Relaxed structures from a DFT study of an O vacancy holding one H in amorphous In-Si oxide (In:Si = 5:1)

They can include metastable forms and reference structures, such as a clean host or a free molecule. Learned potentials proposed many of the starting structures, and made any amorphous part.

A periodic cell (HIn50O94Si10, charge +1), relaxed in r2SCAN:
155
Lattice="12.8257 0 0 0 12.8257 0 0 0 12.8257" pbc="T T T"
O 5.074 0.572 0.018
In 9.922 5.578 0.098
Si 4.209 1.894 0.179
O 7.973 6.344 0.208
O 12.45 3.63 0.296
O 4.554 7.771 0.283
In 12.541 7.926 0.269
In 3.258 9.714 0.27
In 6.516 4.848 0.501
In 10.336 12.322 0.47
O 10.812 1.436 0.806
In 6.924 11.076 0.788
O 2.753 1.629 0.854
O 10.45 7.722 0.855
O 4.95 3.087 1.1
O 0.418 6.1 1.106
O 2.378 11.378 1.182
O 2.902 4.848 1.388
In 8.14 7.984 1.587
O 0.518 0.53 1.864
Si 4.057 4.034 2.146
O 10.362 4.597 2.103
O 12.784 9.104 2.051
In 11.635 2.679 2.199
In 0.178 11.313 2.165
O 7.673 4.555 2.298
O 3.309 9.205 2.343
O 8.263 9.98 2.324
O 5.664 11.098 2.344
O 10.925 11.554 2.3
In 4.458 7.429 2.471
O 5.146 5.199 2.589
O 6.386 7.919 2.769
In 1.917 1.665 2.88
O 0.628 3.366 2.947
In 1.266 5.306 2.883
In 11.06 7.825 2.934
Si 9.092 5.104 2.974
O 9.188 6.742 2.999
In 3.695 11.235 2.993
O 2.607 6.859 3.268
O 3.563 3.106 3.38
In 1.513 8.711 3.442
O 12.671 6.816 3.741
In 9.574 10.978 3.704
In 6.575 9.776 3.826
O 1.492 10.907 3.792
O 10.656 2.056 3.871
O 3.402 0.264 3.982
In 6.572 4.753 4.139
O 10.53 9.213 4.344
O 8.728 4.698 4.514
O 4.674 10.189 4.685
O 7.72 11.312 4.677
H 4.605 7.181 4.832
O 1.212 1.417 4.875
In 4.332 1.854 5.081
O 1.62 5.111 5.16
O 7.664 8.287 5.282
Si 11.009 2.399 5.374
O 5.805 3.312 5.376
In 1.629 12.309 5.371
In 3.014 6.74 5.495
O 1.828 8.507 5.477
O 11.978 3.738 5.551
In 12.531 5.944 5.632
O 10.151 11.871 5.588
In 1.176 3.18 5.931
O 6.385 5.895 5.92
O 10.605 6.562 6.002
O 11.708 1.11 6.137
In 9.736 8.488 6.103
O 9.688 2.821 6.244
In 4.71 11.345 6.314
O 12.751 11.437 6.299
O 5.231 0.537 6.406
Si 7.032 7.321 6.399
In 9.438 4.949 6.505
Si 11.416 12.369 6.459
O 3.102 2.706 6.581
In 8.21 11.77 6.592
O 2.732 11.452 6.912
In 0.672 9.238 6.972
In 5.931 4.147 7.286
O 0.47 6.907 7.304
O 8.345 6.872 7.346
O 6.036 8.116 7.405
O 11.479 8.972 7.443
O 8.818 9.886 7.421
O 3.397 6.195 7.465
O 6.316 11.219 7.634
O 8.097 0.545 7.922
O 7.999 4.154 7.855
O 0.555 3.916 7.96
O 10.906 12.278 8.017
In 9.121 2.308 8.17
In 6.008 0.555 8.386
O 10.962 4.98 8.365
In 3.102 1.936 8.471
O 11.21 2.312 8.626
O 1.264 0.681 8.668
O 5.311 2.651 8.679
In 1.794 5.605 8.7
In 11.604 7.052 8.697
Si 11.975 3.754 8.814
In 4.596 7.298 8.767
In 7.027 9.612 8.772
O 1.664 9.651 8.784
In 10.467 10.287 8.796
O 5.769 5.472 9.026
In 2.257 11.668 9.022
O 3.996 0.141 9.175
In 7.806 6.083 9.233
In 12.15 0.49 9.498
O 2.833 3.807 9.514
O 10.343 8.321 9.786
O 5.107 9.097 9.764
O 0.423 6.689 9.888
O 8.633 10.699 9.965
O 12.155 11.189 10.025
O 8.559 2.234 10.187
O 3.111 6.879 10.195
O 7.495 7.945 10.193
O 6.48 12.684 10.286
O 12.39 3.653 10.392
In 5.014 3.904 10.433
In 1.537 8.355 10.382
O 8.854 4.996 10.53
In 8.483 12.775 10.692
O 10.551 0.488 10.979
In 1.64 3.051 11.095
Si 8.429 3.546 11.14
O 2.608 11.595 11.184
In 4.67 12.211 11.177
In 9.116 9.02 11.292
O 0.524 1.33 11.387
O 12.647 9.14 11.441
O 3.786 2.507 11.538
Si 12.007 10.618 11.537
In 5.867 8.506 11.629
O 6.891 3.552 11.68
In 11.293 2.336 11.844
O 1.511 4.98 11.858
O 4.964 5.324 11.975
O 11.717 5.974 11.977
O 10.479 10.448 12.08
O 9.537 3.515 12.341
In 3.151 6.27 12.344
O 5.136 10.462 12.319
O 1.954 8.122 12.473
In 1.533 0.038 12.749
Si 0.088 5.104 12.667
O 7.574 9.176 12.679
O 12.619 11.567 12.706
O 8.314 12.319 12.762

A periodic cell (HIn50O94Si10, charge +1), relaxed in HSE06:
155
Lattice="12.8257 0 0 0 12.8257 0 0 0 12.8257" pbc="T T T"
In 9.944 5.569 0.118
Si 4.207 1.919 0.182
O 8 6.321 0.228
O 12.417 3.667 0.296
O 4.57 7.766 0.274
In 12.551 7.947 0.311
In 3.294 9.701 0.285
In 6.531 4.832 0.475
In 10.353 12.333 0.494
O 10.84 1.443 0.812
In 6.956 11.055 0.796
O 2.768 1.617 0.863
O 10.491 7.696 0.916
O 4.946 3.111 1.106
O 0.432 6.116 1.09
O 2.416 11.364 1.161
O 2.908 4.873 1.398
In 8.133 7.972 1.592
O 0.562 0.492 1.861
O 10.309 4.583 2.098
O 12.816 9.1 2.097
In 11.61 2.723 2.199
Si 4.049 4.047 2.158
In 0.183 11.306 2.169
O 7.626 4.539 2.296
O 8.269 9.966 2.316
O 5.692 11.133 2.334
O 10.932 11.553 2.312
O 3.36 9.221 2.354
In 4.453 7.415 2.473
O 5.12 5.21 2.635
O 6.367 7.956 2.749
In 1.908 1.673 2.876
O 0.625 3.372 2.908
In 1.253 5.317 2.879
Si 9.041 5.091 2.967
O 9.15 6.722 2.998
In 11.051 7.772 2.969
In 3.726 11.272 2.972
O 2.582 6.888 3.261
O 3.557 3.103 3.376
In 1.572 8.766 3.446
O 12.611 6.711 3.742
In 9.587 10.945 3.703
In 6.569 9.792 3.812
O 1.522 10.932 3.776
O 10.66 2.077 3.869
O 3.412 0.275 3.977
In 6.542 4.728 4.149
O 10.502 9.172 4.345
O 8.686 4.681 4.505
O 4.691 10.238 4.675
O 7.746 11.284 4.671
O 1.227 1.418 4.872
H 4.573 7.169 4.85
In 4.327 1.844 5.085
O 1.616 5.109 5.162
O 7.651 8.27 5.294
Si 11.022 2.398 5.371
O 5.785 3.303 5.389
In 1.633 12.31 5.365
O 12.008 3.717 5.55
In 2.978 6.742 5.497
O 1.786 8.501 5.477
In 12.506 5.91 5.646
O 10.157 11.843 5.59
In 1.195 3.179 5.929
O 6.37 5.88 5.922
O 10.575 6.541 5.996
O 11.698 1.095 6.12
In 9.717 8.468 6.109
O 9.717 2.838 6.248
In 4.715 11.368 6.311
O 12.759 11.435 6.276
O 5.249 0.542 6.402
Si 7.015 7.303 6.402
Si 11.423 12.354 6.448
In 9.405 4.945 6.49
O 3.094 2.67 6.589
In 8.213 11.758 6.58
O 2.752 11.497 6.913
In 0.651 9.191 6.997
In 5.957 4.12 7.292
O 0.425 6.898 7.3
O 8.32 6.852 7.354
O 6.026 8.098 7.412
O 11.461 8.96 7.444
O 8.813 9.878 7.421
O 3.338 6.252 7.479
O 6.32 11.212 7.623
O 8.002 4.13 7.837
O 8.087 0.563 7.857
O 0.554 3.926 7.957
O 10.931 12.264 8.009
In 9.133 2.297 8.158
In 6.021 0.557 8.379
O 10.973 4.985 8.375
In 3.104 1.932 8.48
O 11.215 2.311 8.626
O 1.264 0.674 8.708
O 5.312 2.655 8.686
In 1.778 5.606 8.707
In 11.59 7.043 8.72
Si 11.978 3.754 8.813
In 4.582 7.291 8.767
In 7.02 9.604 8.752
O 1.645 9.664 8.792
In 10.467 10.286 8.785
O 5.757 5.465 9.013
In 2.276 11.677 9.019
O 4.014 0.156 9.168
In 7.774 6.098 9.235
In 12.147 0.479 9.504
O 2.821 3.796 9.509
O 10.354 8.34 9.796
O 5.119 9.075 9.759
O 0.43 6.713 9.874
O 8.638 10.717 9.952
O 12.12 11.179 10.043
O 8.555 2.227 10.168
O 3.106 6.887 10.201
O 7.499 7.961 10.183
O 6.497 12.687 10.274
O 12.397 3.646 10.388
In 5.011 3.901 10.431
In 1.534 8.365 10.393
O 8.825 4.99 10.489
In 8.487 12.777 10.72
O 10.553 0.506 10.977
In 1.636 3.057 11.094
Si 8.434 3.545 11.111
O 2.634 11.643 11.165
In 4.688 12.234 11.181
In 9.106 9.055 11.265
O 0.535 1.345 11.415
O 12.655 9.145 11.481
O 3.772 2.544 11.553
In 5.87 8.529 11.624
Si 11.993 10.613 11.554
O 6.901 3.548 11.665
In 11.309 2.337 11.849
O 1.512 4.98 11.861
O 4.97 5.315 11.972
O 11.712 5.992 11.977
O 10.473 10.443 12.107
O 9.553 3.525 12.297
In 3.162 6.276 12.329
O 5.152 10.473 12.314
O 1.984 8.142 12.464
Si 0.086 5.125 12.655
O 7.586 9.159 12.673
O 12.615 11.568 12.712
In 1.547 0.03 12.752
O 5.09 0.618 12.815
O 8.336 12.307 12.776

A periodic cell (HIn50O94Si10, charge +1), relaxed in r2SCAN:
155
Lattice="12.8257 0 0 0 12.8257 0 0 0 12.8257" pbc="T T T"
O 5.104 0.627 0.078
In 9.96 5.579 0.123
Si 4.201 1.925 0.196
O 7.998 6.322 0.24
O 4.554 7.768 0.228
In 3.166 9.607 0.171
O 12.398 3.555 0.315
In 12.572 7.831 0.261
In 6.54 4.838 0.518
In 10.336 12.29 0.455
O 10.77 1.409 0.825
O 10.481 7.7 0.848
In 6.902 11.071 0.77
O 2.737 1.678 0.859
O 4.928 3.139 1.108
O 2.352 11.308 1.122
O 0.32 5.969 1.265
O 2.942 4.983 1.5
In 8.129 7.983 1.589
O 0.528 0.493 1.875
O 10.375 4.614 2.145
O 12.822 9.054 2.069
In 0.191 11.26 2.125
In 11.603 2.668 2.206
Si 4.079 4.075 2.189
O 7.701 4.56 2.341
O 3.249 9.115 2.273
O 8.237 9.976 2.311
O 5.642 11.095 2.341
O 10.933 11.503 2.28
In 4.444 7.393 2.391
O 5.192 5.217 2.617
O 6.355 7.91 2.782
In 1.895 1.699 2.862
O 0.61 3.369 2.906
In 11.117 7.855 2.908
In 3.662 11.2 2.916
Si 9.11 5.143 3.003
In 1.336 5.306 2.971
O 9.223 6.782 3.012
O 3.569 3.128 3.395
In 1.548 8.69 3.5
O 2.816 6.844 3.665
In 9.559 10.98 3.677
O 12.735 6.879 3.824
In 6.548 9.788 3.808
O 1.519 10.887 3.76
O 3.375 0.268 3.937
O 10.55 2.067 3.853
In 6.596 4.742 4.164
O 10.529 9.219 4.324
O 8.751 4.793 4.565
O 7.71 11.314 4.648
O 4.626 10.153 4.66
O 1.119 1.412 4.823
In 4.334 1.853 5.063
O 1.512 4.955 5.122
O 7.652 8.32 5.266
In 1.674 12.35 5.277
Si 10.887 2.412 5.356
O 5.804 3.32 5.404
O 11.876 3.728 5.538
In 12.406 5.812 5.591
O 1.828 8.658 5.558
O 10.123 11.898 5.563
O 6.196 6.004 5.816
In 2.507 6.712 5.803
In 1.078 3.077 5.994
O 11.633 1.165 6.133
In 9.729 8.52 6.074
O 9.582 2.834 6.241
O 10.626 6.62 6.222
O 12.736 11.541 6.191
O 5.218 0.488 6.338
In 4.654 11.299 6.311
Si 6.965 7.351 6.351
Si 11.378 12.418 6.428
O 3.055 2.648 6.549
In 9.405 4.971 6.578
In 8.187 11.769 6.563
In 0.737 9.659 6.946
O 2.636 11.403 6.869
O 0.66 6.649 7.167
In 5.826 4.227 7.282
O 8.241 6.834 7.297
O 3.512 6.07 7.446
O 5.98 8.16 7.357
O 11.601 9.01 7.396
O 8.845 9.891 7.4
O 6.304 11.205 7.592
O 8.082 0.54 7.896
O 7.922 4.171 7.863
O 0.535 3.818 7.975
O 10.931 12.262 7.994
In 9.06 2.321 8.18
In 5.996 0.558 8.33
O 10.975 4.977 8.345
In 3.095 1.935 8.459
In 11.683 7.1 8.54
O 1.234 0.716 8.643
O 11.148 2.301 8.637
O 5.281 2.67 8.653
In 7.034 9.614 8.744
Si 11.944 3.727 8.82
In 1.808 5.551 8.754
In 4.609 7.298 8.772
O 1.637 9.747 8.812
In 10.497 10.274 8.781
O 4.018 0.127 9.057
O 5.76 5.484 9.056
In 2.255 11.732 9.071
In 7.798 6.082 9.233
In 12.128 0.487 9.51
O 2.812 3.784 9.527
O 10.375 8.312 9.717
O 5.136 9.102 9.724
O 0.452 6.79 9.796
O 8.626 10.694 9.936
O 12.139 11.181 10.032
O 8.556 2.241 10.2
O 3.117 6.799 10.16
O 7.507 7.948 10.161
O 6.464 12.751 10.262
O 12.361 3.654 10.392
In 5.029 3.878 10.445
In 1.626 8.394 10.44
O 8.856 4.995 10.522
In 8.461 12.758 10.691
O 10.515 0.463 10.976
In 1.595 3.002 11.074
Si 8.432 3.555 11.148
H 2.94 9.599 11.143
In 9.127 8.994 11.244
O 2.606 12.05 11.162
In 4.685 12.297 11.211
O 0.429 1.328 11.384
O 3.788 2.498 11.536
O 12.732 9.163 11.507
Si 12.011 10.598 11.545
In 5.857 8.586 11.612
O 6.896 3.55 11.693
In 11.247 2.307 11.851
O 1.51 4.876 11.957
O 4.967 5.282 12
O 11.782 5.933 12.02
O 10.479 10.4 12.064
In 3.156 6.204 12.318
O 5.176 10.529 12.314
O 9.528 3.529 12.358
O 1.839 7.815 12.614
O 7.596 9.151 12.662
O 12.579 11.59 12.704
In 1.502 0.079 12.771
Si 0.095 5.027 12.773
O 8.311 12.297 12.755

A periodic cell (HIn50O94Si10, charge +1), relaxed in HSE06:
155
Lattice="12.8257 0 0 0 12.8257 0 0 0 12.8257" pbc="T T T"
O 5.13 0.688 0.045
In 9.985 5.572 0.147
Si 4.2 1.958 0.198
O 4.558 7.774 0.222
In 3.177 9.599 0.178
O 12.366 3.584 0.313
O 8.026 6.299 0.254
In 12.589 7.842 0.291
In 6.556 4.825 0.49
In 10.351 12.298 0.479
O 10.79 1.414 0.825
In 6.93 11.047 0.78
O 2.757 1.66 0.872
O 10.523 7.673 0.899
O 4.921 3.172 1.116
O 2.377 11.297 1.108
O 0.326 5.974 1.261
O 2.941 5.006 1.521
In 8.118 7.968 1.595
O 0.568 0.462 1.867
O 10.325 4.598 2.14
O 0.014 9.049 2.107
In 0.199 11.254 2.123
In 11.582 2.697 2.205
Si 4.07 4.09 2.208
O 7.652 4.55 2.335
O 3.277 9.128 2.279
O 8.242 9.959 2.304
O 5.663 11.123 2.335
O 10.943 11.505 2.293
In 4.433 7.39 2.397
O 5.159 5.234 2.673
O 6.334 7.943 2.76
In 1.887 1.7 2.859
O 0.605 3.366 2.877
In 11.115 7.814 2.936
In 3.684 11.224 2.9
Si 9.061 5.131 2.994
In 1.317 5.309 2.976
O 9.19 6.762 3.006
O 3.564 3.119 3.392
In 1.58 8.728 3.503
O 2.787 6.878 3.672
O 1.54 10.907 3.746
In 9.572 10.948 3.673
O 10.554 2.076 3.849
O 12.695 6.811 3.831
In 6.543 9.799 3.796
O 3.384 0.27 3.938
In 6.567 4.721 4.174
O 10.5 9.182 4.323
O 8.707 4.77 4.551
O 7.736 11.283 4.644
O 4.641 10.19 4.652
O 1.139 1.411 4.824
In 4.329 1.842 5.066
O 1.509 4.955 5.119
O 7.637 8.294 5.278
In 1.683 12.347 5.27
Si 10.901 2.403 5.351
O 5.791 3.304 5.411
O 11.906 3.7 5.529
In 12.376 5.782 5.604
O 1.761 8.666 5.563
O 10.133 11.86 5.567
O 6.196 5.976 5.835
In 2.445 6.728 5.8
In 1.099 3.08 5.986
O 11.624 1.14 6.114
In 9.707 8.498 6.074
O 9.613 2.847 6.243
O 10.581 6.595 6.175
O 12.748 11.532 6.187
O 5.232 0.494 6.338
In 4.661 11.321 6.301
Si 6.954 7.329 6.362
Si 11.382 12.398 6.422
O 3.051 2.616 6.554
In 9.376 4.965 6.561
In 8.189 11.754 6.553
O 2.66 11.439 6.866
In 0.709 9.663 6.972
O 0.612 6.628 7.163
In 5.877 4.183 7.29
O 8.225 6.814 7.311
O 5.976 8.141 7.367
O 11.589 8.989 7.407
O 8.842 9.879 7.398
O 3.443 6.152 7.456
O 6.308 11.196 7.579
O 8.069 0.556 7.829
O 7.935 4.142 7.849
O 0.543 3.817 7.967
O 10.951 12.246 7.99
In 9.077 2.304 8.168
In 6.006 0.554 8.325
O 11 4.987 8.337
In 3.098 1.939 8.464
O 11.158 2.302 8.633
In 11.68 7.097 8.567
O 1.239 0.71 8.683
O 5.283 2.672 8.665
In 7.025 9.608 8.73
Si 11.954 3.728 8.81
In 1.797 5.562 8.751
In 4.597 7.294 8.774
O 1.629 9.779 8.82
In 10.491 10.267 8.775
O 5.749 5.476 9.035
O 4.032 0.15 9.057
In 2.283 11.747 9.073
In 7.768 6.099 9.238
In 12.129 0.478 9.516
O 2.8 3.784 9.518
O 10.381 8.326 9.73
O 5.146 9.085 9.724
O 0.473 6.822 9.78
O 8.628 10.705 9.925
O 12.104 11.173 10.046
O 8.551 2.234 10.18
O 3.117 6.81 10.173
O 7.509 7.964 10.153
O 6.483 12.744 10.248
O 12.369 3.65 10.381
In 5.022 3.886 10.443
O 8.836 4.987 10.472
In 1.63 8.413 10.451
In 8.467 12.756 10.72
O 10.517 0.483 10.97
In 1.588 3.015 11.065
Si 8.436 3.557 11.115
In 9.116 9.023 11.224
H 2.953 9.61 11.15
O 2.642 12.075 11.159
In 4.713 12.316 11.225
O 0.443 1.343 11.403
O 12.739 9.169 11.534
O 3.767 2.548 11.555
In 5.853 8.61 11.612
Si 11.998 10.592 11.557
O 6.904 3.557 11.669
In 11.259 2.309 11.852
O 1.512 4.875 11.968
O 4.972 5.283 12.002
O 11.785 5.951 12.023
O 10.473 10.394 12.086
O 9.542 3.543 12.313
In 3.16 6.211 12.31
O 5.204 10.546 12.315
O 1.848 7.819 12.619
O 7.602 9.13 12.658
O 12.576 11.591 12.706
In 1.519 0.071 12.769
Si 0.094 5.041 12.768
O 8.332 12.281 12.769

A periodic cell (HIn50O94Si10, charge +1), relaxed in r2SCAN:
155
Lattice="12.8257 0 0 0 12.8257 0 0 0 12.8257" pbc="T T T"
O 5.059 0.545 0.055
Si 4.216 1.884 0.178
In 9.994 5.631 0.161
O 8.018 6.334 0.236
O 4.547 7.8 0.173
In 3.213 9.73 0.193
O 12.542 3.613 0.301
In 12.599 7.911 0.302
In 6.553 4.847 0.526
In 10.344 12.362 0.46
O 10.781 1.496 0.824
O 2.724 1.666 0.808
In 6.922 11.065 0.803
O 10.501 7.739 0.874
O 4.934 3.093 1.092
O 0.516 6.106 1.219
O 2.367 11.354 1.205
O 2.975 4.997 1.499
In 8.122 7.99 1.579
O 0.514 0.513 1.844
O 0.014 9.083 2.088
In 11.652 2.709 2.225
Si 4.097 4.056 2.163
O 10.413 4.648 2.152
In 0.188 11.295 2.187
O 3.243 9.1 2.254
O 8.245 9.969 2.321
O 10.927 11.542 2.28
O 7.74 4.567 2.354
In 4.433 7.361 2.363
O 5.642 11.077 2.36
O 5.236 5.188 2.572
In 1.903 1.704 2.828
O 6.343 7.903 2.757
O 0.655 3.418 2.902
In 11.116 7.866 2.933
Si 9.137 5.159 3.02
In 1.416 5.343 3.005
O 9.228 6.8 3.014
In 3.669 11.187 2.974
O 3.581 3.108 3.371
In 1.568 8.682 3.513
O 2.878 6.867 3.726
In 9.563 10.993 3.682
O 12.719 6.842 3.8
In 6.554 9.763 3.823
O 1.528 10.897 3.805
O 3.368 0.268 3.947
O 10.585 2.091 3.856
In 6.613 4.785 4.175
O 10.539 9.235 4.348
O 8.782 4.833 4.586
O 7.711 11.311 4.64
O 1.027 1.409 4.732
O 4.622 10.123 4.677
In 4.36 1.827 5.041
O 1.593 5.002 5.152
O 7.652 8.322 5.279
In 1.67 12.407 5.306
Si 10.922 2.447 5.359
O 5.804 3.308 5.351
O 11.909 3.77 5.508
O 1.691 8.597 5.545
In 12.497 5.859 5.623
O 10.123 11.95 5.553
O 6.154 6.052 5.802
In 1.104 3.092 5.915
In 2.67 6.764 5.949
In 9.723 8.518 6.085
O 11.648 1.2 6.162
O 9.623 2.859 6.249
O 12.729 11.573 6.2
O 5.202 0.46 6.347
O 10.698 6.644 6.342
In 4.632 11.282 6.322
Si 6.959 7.359 6.376
Si 11.373 12.454 6.439
O 2.969 2.395 6.52
In 8.187 11.799 6.548
In 9.405 4.98 6.619
In 0.747 9.703 6.934
O 2.598 11.368 6.891
O 0.787 6.612 7.223
In 5.768 4.131 7.26
O 3.552 5.303 7.321
O 8.246 6.801 7.293
O 11.646 9.017 7.446
O 8.865 9.921 7.384
O 6.073 8.172 7.466
O 6.309 11.22 7.566
O 7.863 4.127 7.802
O 8.065 0.55 7.893
O 0.517 3.73 7.949
H 4.144 5.724 7.983
O 10.925 12.268 8.003
In 9.031 2.337 8.17
In 5.975 0.528 8.343
O 10.953 4.891 8.35
In 3.999 8.261 8.354
In 3.05 1.905 8.496
In 11.561 7.042 8.509
O 5.221 2.567 8.647
O 1.233 0.633 8.715
O 11.123 2.248 8.684
In 7.053 9.668 8.749
Si 11.943 3.662 8.819
In 1.747 5.432 8.773
O 1.76 9.65 8.819
In 10.495 10.28 8.773
O 5.614 5.361 9.003
In 2.25 11.676 9.128
O 3.979 0.08 9.17
In 7.534 6.12 9.199
In 12.116 0.476 9.534
O 2.76 3.725 9.585
O 10.31 8.316 9.696
O 5.07 9.444 9.739
O 0.279 6.605 9.79
O 3.044 6.937 9.939
O 8.642 10.724 9.934
O 12.166 11.172 10.037
O 8.562 2.256 10.207
O 7.421 8.002 10.164
In 1.35 8.27 10.313
O 6.482 12.713 10.264
O 12.396 3.613 10.39
In 5.051 3.852 10.431
O 8.714 5.042 10.411
In 8.472 12.79 10.714
O 10.539 0.473 11.044
Si 8.427 3.611 11.106
In 1.629 3.011 11.21
In 9.106 9.017 11.24
In 4.705 12.194 11.176
O 2.63 11.573 11.264
O 0.499 1.293 11.416
O 12.565 9.099 11.443
O 3.824 2.466 11.522
In 5.842 8.599 11.535
Si 11.972 10.597 11.548
O 6.92 3.532 11.735
In 11.289 2.369 11.852
O 1.574 4.995 11.895
O 4.976 5.281 11.982
O 11.827 5.99 12.084
In 3.222 6.338 12.112
O 10.438 10.46 12.066
O 9.596 3.642 12.258
O 1.939 8.108 12.369
O 5.143 10.486 12.365
O 7.574 9.171 12.653
O 12.617 11.516 12.72
In 1.521 0.013 12.766
Si 0.189 5.113 12.779
O 8.303 12.331 12.786

A periodic cell (HIn50O94Si10, charge +1), relaxed in HSE06:
155
Lattice="12.8257 0 0 0 12.8257 0 0 0 12.8257" pbc="T T T"
O 5.088 0.601 0.025
Si 4.214 1.912 0.188
In 10.012 5.628 0.174
O 4.556 7.801 0.154
In 3.247 9.713 0.206
O 12.51 3.65 0.304
O 8.035 6.309 0.26
In 12.609 7.923 0.32
In 6.557 4.832 0.513
In 10.356 12.378 0.479
O 10.807 1.505 0.83
O 2.749 1.64 0.837
In 6.947 11.044 0.804
O 10.537 7.713 0.913
O 4.93 3.12 1.106
O 0.529 6.123 1.211
O 2.399 11.335 1.181
O 2.967 5.003 1.546
In 8.104 7.975 1.584
O 0.557 0.47 1.849
O 10.368 4.638 2.145
O 0.038 9.07 2.117
In 11.624 2.753 2.228
Si 4.09 4.063 2.193
In 0.191 11.279 2.18
O 3.282 9.105 2.258
O 8.247 9.951 2.313
O 5.662 11.098 2.343
O 10.932 11.541 2.287
O 7.701 4.553 2.361
In 4.424 7.345 2.371
O 5.217 5.196 2.62
O 6.319 7.935 2.738
In 1.891 1.707 2.831
O 0.646 3.413 2.875
In 11.113 7.826 2.949
Si 9.097 5.152 3.015
In 1.392 5.346 3.01
O 9.199 6.786 3.004
In 3.693 11.216 2.952
O 3.586 3.087 3.38
In 1.611 8.721 3.512
O 2.851 6.898 3.732
In 9.576 10.96 3.676
O 12.659 6.756 3.799
In 6.55 9.774 3.808
O 1.548 10.911 3.782
O 10.591 2.106 3.857
O 3.38 0.26 3.959
In 6.599 4.758 4.193
O 10.52 9.199 4.341
O 8.761 4.824 4.583
O 7.737 11.283 4.633
O 4.64 10.167 4.663
O 1.071 1.415 4.751
In 4.349 1.821 5.054
O 1.588 5.002 5.143
O 7.663 8.299 5.287
In 1.677 12.395 5.293
Si 10.942 2.441 5.359
O 5.788 3.3 5.37
O 11.943 3.746 5.509
O 1.611 8.59 5.535
In 12.477 5.833 5.635
O 10.134 11.911 5.554
O 6.164 6.036 5.806
In 1.132 3.101 5.923
In 2.628 6.779 5.953
O 11.646 1.173 6.139
In 9.72 8.51 6.088
O 12.742 11.561 6.191
O 5.215 0.471 6.349
O 9.659 2.87 6.257
In 4.638 11.31 6.307
O 10.68 6.631 6.355
Si 6.967 7.338 6.378
Si 11.38 12.432 6.43
O 2.975 2.389 6.54
In 8.191 11.784 6.535
In 9.389 4.972 6.619
In 0.723 9.696 6.947
O 2.62 11.393 6.885
O 0.767 6.592 7.21
In 5.797 4.099 7.276
O 3.509 5.315 7.32
O 8.236 6.77 7.308
O 11.628 9.005 7.449
O 8.864 9.914 7.384
O 6.092 8.156 7.467
O 6.311 11.215 7.548
O 8.055 0.561 7.833
O 7.87 4.086 7.78
O 0.516 3.736 7.951
H 4.132 5.709 7.959
O 10.947 12.253 7.995
In 9.042 2.319 8.159
In 5.987 0.528 8.338
In 4.01 8.244 8.316
O 10.96 4.89 8.354
In 3.056 1.908 8.506
In 11.542 7.037 8.519
O 11.13 2.243 8.683
O 5.226 2.565 8.666
In 7.044 9.667 8.732
O 1.234 0.637 8.758
Si 11.946 3.659 8.816
In 1.742 5.442 8.763
O 1.675 9.711 8.839
In 10.491 10.277 8.769
O 5.614 5.339 8.992
In 2.271 11.696 9.123
O 3.994 0.097 9.163
In 7.505 6.143 9.205
In 12.11 0.47 9.542
O 2.745 3.721 9.579
O 10.312 8.33 9.708
O 5.075 9.41 9.717
O 0.284 6.635 9.765
O 3.027 6.941 9.937
O 8.638 10.735 9.926
O 12.11 11.174 10.057
O 8.555 2.254 10.192
O 7.419 8.017 10.162
In 1.346 8.289 10.305
O 6.495 12.708 10.252
O 12.394 3.608 10.387
In 5.048 3.851 10.437
O 8.68 5.037 10.374
In 8.471 12.791 10.743
O 10.534 0.493 11.049
Si 8.426 3.614 11.082
In 1.617 3.026 11.195
In 9.094 9.047 11.222
O 2.652 11.637 11.248
In 4.716 12.231 11.185
O 0.506 1.315 11.448
O 3.8 2.511 11.548
In 5.841 8.623 11.523
O 12.575 9.111 11.472
Si 11.954 10.596 11.565
O 6.925 3.536 11.725
In 11.298 2.376 11.859
O 1.582 4.996 11.908
O 4.974 5.279 11.985
O 11.832 6.011 12.085
In 3.23 6.359 12.066
O 10.428 10.452 12.096
O 9.606 3.659 12.219
O 1.961 8.131 12.347
O 5.153 10.501 12.348
O 7.577 9.156 12.647
O 12.609 11.523 12.724
In 1.534 0.009 12.77
Si 0.192 5.133 12.776
O 8.32 12.32 12.8
